## the reaction Ir(cyclo[CCH2CH2CHCHCH2CH2CH])(MeCp)* → Ir(MeCp)* + cyclo[CCH2CH2CHCHCH2CH2CH]* on Ir(111)
harmonic transition-state theory on r²SCAN+rVV10//rev-vdW-DF2 results
remark: the same calculation in rev-vdW-DF2 missed its lab check on barriers; only an estimate, as no saddle converged
log10 of the rate constant of the forward reaction in s⁻¹ at 200 °C: -5.1
log10 of the rate constant of the forward reaction in s⁻¹ at 300 °C: -1.7
log10 of the rate constant of the forward reaction in s⁻¹ at 400 °C: 0.6
lg(k_rev/s⁻¹) at 300 °C, site-normalised, unit coverages: -3.2

## CH2C(CH2)NC(CH3)NCCH2* → CH3C(N)NC(CH2)CH2* + CH2C* step on the Ni-terminated (100) facet of δ-Ni2Si, indexed with b < a < c
r²SCAN+rVV10//rev-vdW-DF2 results
remark: the same calculation in rev-vdW-DF2 missed its lab check
intrinsic activation energy of the surface step, from the adsorbed reactant: 1.36 eV

## Si:B (Fd-3m, [B] = 3.9×10²⁰ cm⁻³, 0.781% of Si sites), periodic array of neutral dopants, at the undoped r2SCAN lattice, no spin-orbit coupling
LAK on r²SCAN geometries results
remark: not checked against measurements
Fermi-surface band velocity as a fraction of the undoped band's, corrected for folding by the dopant superlattice: 0.99
fraction of spectral weight remaining in the unfolded band at the Fermi surface (FS): 99 %
B character of the band at the Fermi surface: 1.4 %
replaced-atom character of the undoped band at the Fermi surface: 0.8 %

## amorphous In-Zn-O with In:Zn = 1:1, In atom (bonded to 6 O; 2.63 Å from the defect) at interstitial H (charge +1; as a hydroxyl; nearest metals In at 2.5 Å, In at 2.6 Å, In at 2.9 Å, In at 3.2 Å and Zn at 3.2 Å)
r2SCAN results
remark: not checked against measurements; a learned potential made the glass; includes a lasting rearrangement of the glass; without the cell's charged background, about 0.2 eV higher per unit of positive charge; with the core hole its sign may differ
initial-state ΔBE(In 1s) vs. the In mean in the defect-free film: -0.27 eV
In 1s binding energy shift in the initial-state approximation, relative to the same atom without the defect: 0.10 eV

## NH2/NH-terminated β-Si3N4(0001) with 6.0 NH2 nm⁻² and 6.0 NH nm⁻², N atom (in BCl2H5HfN3; bonded to 2 H and Hf) of the adsorbed product of the step Hf-N-H* + BCl3 → Hf-N-BCl2* + HCl (earlier: HfCl4 binds at N-H and loses Cl as HCl, then NH3 replaces the grafted group's Cl with NH2, releasing HCl (three times)), coverage 0.67 per nm²
r²SCAN+rVV10 results
remark: the product may have lower forms
shortest N-H bond distance: 1.01 Å
d_max(N–H): 1.02 Å
N–Hf bond length: 2.13 Å
z − z(top heavy atom of the adsorbate-free surface): 2.0 Å

## gas-phase reaction Cu(iPr-amd)2 + H2O → Cu(OH)(iPr-amd) + HiPr-amd, iPr-amd: N,N'-diisopropylacetamidinato
PBE0-D3(BJ) results
remark: not checked against measurements
enthalpy change of the reaction at 298 K: 47.9 kJ/mol
reaction entropy change at 298 K, 1 bar: 77 J/(mol K)

## Si2N2O [Cmc21], vacancy of N next to interstitial H, charge +1, spin 1/2, about C1 symmetry, nucleus: N with 3 Si at 1.70 to 1.73 Å, 3.17 Å from the atom with the most spin
r²SCAN on HSE06 geometries results
remark: this charge is never the stable one
CQ(¹⁴N): -2.12 MHz
spin-up minus spin-down electron count in the atom's Voronoi cell: 0.054 electrons

## underdense amorphous InGaZnO4 of density 4.75 g/cm³, O atom (bonded to 1 In and 2 Ga; 3.42 Å from the defect) at interstitial H (charge +1; as a hydroxyl; nearest metals Ga at 2.5 Å, Ga at 2.7 Å, In at 2.8 Å, Ga at 3.3 Å and Ga at 3.9 Å)
r2SCAN results
remark: not checked against measurements; a learned potential made the glass; includes a lasting rearrangement of the glass; without the cell's charged background, about 0.2 eV higher per unit of positive charge; with the core hole its sign may differ
initial-state ΔBE(O 1s) vs. the O mean in the defect-free film: 0.20 eV
O 1s binding energy shift in the initial-state approximation, relative to the same atom without the defect: -0.25 eV

## the reaction B2* → 2 B* on Si-terminated tetragonal MoSi2(112)
harmonic transition-state theory on RPBE//rev-vdW-DF2 results
remark: the surface itself rearranges; an adsorbed atom has sunk below the surface; the barrier may be far too high, as the path may not begin at the reactant's lowest pose; only an estimate, as no saddle converged
lg(k_rev/s⁻¹) at 300 °C, site-normalised, unit coverages: 5.0

## (101) face of α-cristobalite (SiO2) bearing 4.9 single silanol groups per square nanometre, ordered monolayer of the silanetriol C4H12O3Si (O-H* + R-Si(OH)3 → O-Si(OH)2R* + H2O, R = butyl)
rev-vdW-DF2 results
remark: not checked against measurements; the silanes aren't cross-linked; a small difference, which magnifies errors
ΔE per added molecule (2.45 → 4.90 molecules/nm², ΔE < 0 favorable): -0.8 eV

## cleavage of the Si–Ge bond by aqueous HF2⁻ in the Si(GeH3)F2-GeH3 cluster model of SiGe, 3 further explicit waters, etchant at 1 mol/L, associative path
PBE0-D3(BJ)/SMD//B3LYP-D4 results
remark: this method missed its lab check
ΔG(separated reactants → reactant complex) at 25 °C: 29.1 kJ/mol
Gibbs free energy of the first intermediate (adduct) relative to the separated reactants at 25 °C: 8.7 kJ/mol
Gibbs energy change from the separated reactants to transition state 2 (formation of the Si–F bond accompanied by hydrogen transfer) at 25 °C: 43.0 kJ/mol
free energy of intermediate 2 (an adduct) with respect to the isolated reactants at 25 °C: 22.8 kJ/mol
free energy of the third transition state (Si-Ge bond breaking) with respect to the isolated reactants at 25 °C: 45.9 kJ/mol
relative free energy ΔG of the bond-cleaved intermediate Int3 bearing a new group on the centre at 25 °C (separated reactants taken as zero): 11.6 kJ/mol

## a-Ta2O5 slab with 4.7 surface OH per nm², reaction [C2H5O]* + MoCl5 → Cl* + [C2H5O]MoCl4 at a full inhibitor layer of ethanol (bound by EtOH + OH* → C2H5O* + H2O; 4.7 per nm²), less one molecule per cell,, 1.27 nm² cell
HSE06-D3(BJ)//r²SCAN+rVV10 results
remark: not checked against measurements; in the adsorbed product the ligand only bridges to the surface; one patch of a glass that a learned potential made; the slab has a lower form
adsorbed-product state energy with respect to the isolated reactants: -1.36 eV

## reaction Mo((CH3)3CN)2(N(CH3)2)2* → Mo((CH3)3CN)2(N(CH3)2)* + N(CH3)2* on Si-terminated Mo3Si(110)
rev-vdW-DF2 results
remark: this method missed its lab check; the barrier may be far too high, as the path may not begin at the reactant's lowest pose
intrinsic activation energy of the surface step, from the adsorbed reactant: 0.73 eV
apparent activation energy relative to the gas-phase reactant: -2.37 eV

## Si at the coincidence interface of Rh(111) with N-terminated TiN(111), one solute atom per 1.00 nm², matched at 16:13 surface cells, rotated by 13.9°, TiN strained by -0.4% and -0.4%
RPBE results
remark: not checked against measurements; an idealized interface, with no sites tried inside the TiN
energy change on moving the solute from a substitutional site in bulk Rh to the most stable segregation site: -0.21 eV

## wurtzite ZnO(0001) slab prefluorinated with 5.6 bridge-site F/nm² and then modified by substituting 2 F for each of 3.7 O/nm², reaction O(surface) + F2(g) → 2 F(surface) + 1/2 O2(g), 1.08 nm² cell
RPBE//r²SCAN+rVV10 results
remark: not checked against measurements; the polar slab has an unscreened field
integral reaction energy at this coverage, averaged from zero coverage: -4.29 eV

## abstraction reaction SiH(CH3)3 + O → Si(CH3)3 + OH in the gas phase
ωB97M-V//ωB97X-D3(BJ) results
remark: this method missed its lab check on activation energies; a lower saddle may exist
298 K activation enthalpy for the triplet channel measured from the separated-reactant asymptote: -7.7 kJ/mol

## tetragonal (P42/nmc) ZrO2 with Al on 6.25% of the cation sites and compensating vacancies on 1.56% of the O sites, with the dopants filling adjacent cation planes in turn, normal to the polar phase's b axis, stress-free, Zr30Al2O63 cell
r²SCAN+rVV10 results
remark: not checked against measurements
calculated electronic band gap (counting any defect levels): 4.46 eV

## surface reaction SiH2CH3_ads → SiHCH3_ads + H_ads on single-crystal Mo(110)
rev-vdW-DF2 results
remark: this method missed its lab check
intrinsic activation energy of the surface step, from the adsorbed reactant: 0.07 eV

## (100) 180° domain wall in orthorhombic Pca21 HfO2, with the tetragonal pattern kept and the polar layers shifted by half a cell, at -2% biaxial strain across the polar axis
HSE06 on r²SCAN+rVV10 geometries results
remark: not checked against measurements
calculated electronic band gap (of a single domain, on the supercell's k-mesh): 6.10 eV
calculated electronic band gap (with the walls, on the supercell's k-mesh): 6.02 eV
E_VBM − E_VBM(single domain): 0.06 eV
CBO relative to a single domain: -0.02 eV

## AlH(CH3)Br(a) → Al(CH3)Br(a) + H(a) on the Al-terminated (110) face of Al3Ta
optB88-vdW//rev-vdW-DF2 results
remark: this method puts whole depositions too far uphill
energy change of the surface reaction, each species adsorbed on its own: 0.66 eV

## N on O's site in amorphous In-Ga oxide (In:Ga = 1:1), at an O site originally bonded to Ga at 1.88 Å, Ga at 1.93 Å, In at 2.17 Å
r2SCAN results
remark: a learned potential made the glass; not checked against measurements, and a related check on crystals missed; a single hole may be bound too weakly; one site in one model
correlation energy U: -0.16 eV

## clean Si(001)-(2×1) surface, εxx = εyy = +3.0%, reaction 2 As (top layer) → As2(g) + a dimer vacancy (desorption of a group V dimer) at the two atoms of one dimer (bare As and bare As), 2.51 nm² cell
r²SCAN+rVV10 results
remark: not checked against measurements
net reaction energy to the desorbed, separated products: 5.34 eV

## aqueous Si-N bond scission in Si(NHSiH3)2(NH2)-NH2 (a cluster representing silicon nitride) by HF in the presence of H3O⁺, 3 further explicit waters, etchant at 1 mol/L, its parts already together, associative path
DLPNO-CCSD(T)/CBS//B3LYP-D4 plus ωB97M-V/SMD solvation results
remark: this method missed its lab check; the change with temperature is unreliable; rough, as its top isn't a saddle; ωB97M-V's Si-N barriers are far below those from measured etch rates
lg(k/s⁻¹) per bond from Eyring theory at 80 °C and c(preassociated etchant) = 1 mol/L: 7.5

## heavily niobium-doped β-Ga2O3 (C2/m) with dopants occupying 4.17% of the gallium sites (1.6×10²¹ atoms/cm³), periodic array of neutral dopants, site beside 6 O, at the undoped r2SCAN lattice, site symmetry m, no spin-orbit coupling
LAK on r²SCAN geometries results
remark: the same calculation in HSE06 missed its lab check; dopant states pin the Fermi level, so the carrier count is an estimate
m*_opt along a (rigid-band model of the undoped host at the same electron density): 0.367 mₑ
optical effective mass along b of the undoped host in the rigid-band approximation at the same electron concentration: 0.364 mₑ
optical mass for E ⊥ ab in the rigid-band model of the undoped crystal at matched electron density: 0.355 mₑ

## two-atom system of uncharged Cr and W in free space, lowest electronic state found, relative to the separate atoms
scalar-relativistic Hartree-Fock results
remark: not checked against measurements; lacks spin-orbit coupling, which matters here
interaction energy at a separation of 1.6 Å: 9.430 eV
interaction energy at a separation of 1.8 Å: 4.846 eV
interaction energy at a separation of 2 Å: 2.538 eV

## reaction 3 IrF6(g) + 19/2 SiH3N(CH3)2(g) → Ir3Si5(s) + 9/2 SiF4(g) + 19/2 HN(CH3)2(g) + 19/2 H2(g)
rev-vdW-DF2 results
remark: this method missed its lab check, putting depositions too far uphill
ΔE_rxn (electronic): -44.39 eV
Gibbs free energy of reaction at 200 °C and 1 bar partial pressure of each gas: -49.68 eV
Gibbs free energy of reaction at 300 °C and 1 bar partial pressure of each gas: -50.84 eV
Gibbs free energy of reaction at 400 °C and 1 bar partial pressure of each gas: -51.99 eV

## Co→Rh substitution (Co in place of Rh) at the Σ3 (111)[1-10] symmetric tilt GB in CsCl-structure RhAl, one solute atom per 0.61 nm²
RPBE results
remark: not checked against measurements
E_seg,min (from a substitutional site in bulk RhAl, negative if bound): 0.09 eV

## reaction Zr(N(CH3)2)(Cp)* → Zr(Cp)* + N(CH3)2* on Si-terminated ZrSi2(021) (axes c < a < b)
RPBE//rev-vdW-DF2 results
remark: this method puts whole depositions too far uphill
energy change of the surface reaction, each species adsorbed on its own: -0.91 eV

## O_Se substitutional impurity in unsupported Janus monolayer MoSSe with 2H structure
r²SCAN+rVV10 results
remark: not checked against measurements
formation energy of the neutral defect relative to gas-phase O2 and solid Se: -1.81 eV

## monolayer α-In2Se3 (tetrahedral side down) sliding over monolayer α-In2Se3 (tetrahedral side up) from the AcBbA BcCaB to the AcBbA CaAbC configuration, under a vertical pressure of 0.5 GPa, sites lettered from the bottom, anions in capitals
optB86b-vdW results
remark: not checked against measurements; a layer's own planes slip at some shifts, so it may keep its form only by symmetry; sensitive to the choice of valence shells; a change to the β form may be easier than sliding
energy barrier for interlayer sliding: 27.01 meV per unit cell
sliding energy barrier per unit area: 1.904 meV/Å^2

## Y/F co-doped HfO2 (antipolar o-phase, Pbca, 12.5% Y on cation sites, 6.25% F on anion sites), stress-free, one quasi-random Hf28Y4O60F4 cell
HSE06 on r²SCAN+rVV10 geometries results
remark: not checked against measurements
calculated electronic band gap (counting any defect levels): 6.02 eV

## rutile TiO2 with 2 Al_Ti and 1 V_O per 8-f.u. cell, lowest arrangement found, (110) film at +2% biaxial strain, space group Cm
HSE06 on r²SCAN+rVV10 geometries results
remark: not checked against measurements
calculated electronic band gap: 3.84 eV